Simulation summary

compound & space group & method & isotropic average of the lattice thermal conductivity tensor at 300 K [W/m·K] & directionally averaged lattice thermal conductivity at 300 K without isotope scattering [W/m·K] \\
\hline
monoclinic sodium gold oxide (NaAuO2) & C2/m, No. 12 & PET-OMAD-S (machine-learned potential) & 13.60 & 13.61 \\